Formula; System; Method; Remark; Result
gaseous TaCl3(OtBu); name: (tert-butoxo)trichlorotantalum; ωB97M-V//ωB97X-D3(BJ); -; "Ta 5d character of the vertically ionized orbital 66 %; Cl 3p character of the vertically ionized orbital 18 %; Ta 6s character of the vertically ionized orbital 7 %; ionized-orbital character not attributable to occupied free-atom shells (vertical ionization) 5 %; root-mean-square (RMS) radius of the orbital from which the electron is removed in vertical ionization 1.6 Å"
a-SiO2 surface with OH coverage of 4.1 nm⁻²; "etch step (*O)Si(OH)3 + H2O(g) → *OH + Si(OH)4(g) (H2O breaking the last Si-O back bond, with a neighbouring group of the surface as the proton's relay; once the site has reacted with 2 H2O), at the Si that starts bonded to O at 1.61, O at 1.61, O at 1.63 and O at 1.65 Å, whose 1.63 Å bond breaks, 1.45 nm² cell"; HSE06-D3(BJ)//r2SCAN+rVV10 with a CCSD(T) cluster correction; "r2SCAN+rVV10 missed its lab check on barriers; one patch of a glass that a learned potential made; one site of one small amorphous model; the surface is metastable, as it has a lower form"; "intrinsic activation barrier (referenced to the adsorbed reactants) 1.62 eV; ΔETS vs. isolated reactants 0.97 eV; backward activation energy Ea,b (adsorbed products as reference) 1.14 eV; ΔE_overall (maximum of later-state minus earlier-state energy, incl. desorption) 1.62 eV"
underdense amorphous InGaZnO4 of density 5.53 g/cm³; O atom (neighbours Ga at 1.85 Å (which has 4 O), Ga at 1.87 Å (4 O), Zn at 2.02 Å (4 O)), defect-free, quenched sample 2, 1 eV broadening, energy scale calibrated to ZnO's measured peak; r2SCAN with a full core hole; "not checked against measurements; a learned potential made the glass"; "X-ray absorption cross-section σ at O K-edge peak 1 of 2 1.19 Mb; X-ray absorption cross-section σ at the 2nd of 2 O K-edge peaks 0.41 Mb"
clean W(110); "reaction [C2H5S]* + HfCl4 → Cl* + [C2H5S]HfCl3* at a full inhibitor layer of ethanethiol (bound by EtSH → C2H5S* + ½ H2; 6.1 per nm²), less one molecule per cell,, 1.48 nm² cell, gas at 10 Pa"; transition-state theory on r2SCAN+rVV10; "not checked against measurements; from a constrained structure, not a true saddle; the top may be a constrained point on the way into the layer; with estimated vibrations"; "log10 of the prefactor of the reaction from the adsorbed state in s⁻¹ at 250 °C 12.1; log10 of the first-order rate constant for reaction of the adsorbed species, in s⁻¹, at 250 °C 7.9"